rVV10 predicts that a phosphorus dopant on a sulfur site (P<sub>S</sub>) (site 1 of 3) in Pt<sub>2</sub>HfS<sub>3</sub>Se<sub>3</sub> in P3m1, no. 156 (1 out of 12) has a substitution energy E<sub>sub</sub> of 0.63 eV.
SevenNet-0 (machine-learned potential) predicts that Re substituting for Al in B2 RhAl in Pm-3m (1 in 16) has a substitution energy E<sub>sub</sub> of 3.38 eV.
DFT-PBEsol predicts that a ruthenium dopant on a rhodium site (Ru<sub>Rh</sub>) (site 2 of 2) in Rh<sub>2</sub>SrP<sub>2</sub> in P3<sub>2</sub>21, no. 154 (1 out of 12) has a substitution energy E<sub>sub</sub> of 0.53 eV.
DFT (LDA) gives a strontium dopant on a niobium site (Sr<sub>Nb</sub>) in niobium subcarbide in P-3m1, no. 164 (1 out of 18) (remark: doubtful: it includes the strain energy of another functional's geometry) a substitution energy E<sub>sub</sub> of 4.10 eV.
DFT (LDA) gives an iridium dopant on a tellurium site (Ir<sub>Te</sub>) (3-fold site) in digallium pentatelluride in I4/m, no. 87 (1 out of 20) (remark: doubtful: it includes the strain energy of another functional's geometry) a substitution energy E<sub>sub</sub> of 2.07 eV.
DFT (LDA) predicts that a zinc dopant on an indium site (Zn<sub>In</sub>) (site 1 of 4) in Ga<sub>4</sub>In<sub>4</sub>Se<sub>7</sub>Te in Pm, no. 6 (1 out of 8) (remark: doubtful: it includes the strain energy of another functional's geometry) has a substitution energy E<sub>sub</sub> of 0.69 eV.
DFT-r2SCAN gives a nickel dopant on a palladium site (Ni<sub>Pd</sub>) (site 2 of 5) in Pd<sub>11</sub>Mn in Immm, no. 71 (1 out of 33) (remark: not the ground state) a substitution energy E<sub>sub</sub> of 0.13 eV.
PET-OMat-S (machine-learned potential) gives Sn substituting for Mg in zinc-blende MgSe in F-43m (1 in 27) a substitution energy E<sub>sub</sub> of 2.49 eV.
r²SCAN+D3(BJ) gives a tungsten dopant on a selenium site (W<sub>Se</sub>) in Rb<sub>2</sub>SeCl<sub>6</sub> in Fm-3m, no. 225 (1 out of 4) (remark: doubtful: it includes the strain energy of another functional's geometry) a substitution energy E<sub>sub</sub> of -2.75 eV.
r²SCAN+D3(BJ) gives Bi substituting for Ru in Ba3ZrRu2O9 in P63/mmc (1 in 4) a substitution energy E<sub>sub</sub> of 1.50 eV.
DFT-HSE06 gives a gallium dopant on an aluminum site (Ga<sub>Al</sub>) in AlAg<sub>7</sub> in Fm-3m, no. 225 (1 out of 4) a substitution energy E<sub>sub</sub> of 0.12 eV.
DFT-r2SCAN predicts that a zinc dopant on an aluminum site (Zn<sub>Al</sub>) (next to 8 Al and 6 Cr) in Al<sub>3</sub>Cr<sub>4</sub> in I4/mmm, no. 139 (1 out of 15) (remark: doubtful: it includes the strain energy of another functional's geometry) has a substitution energy E<sub>sub</sub> of 0.62 eV.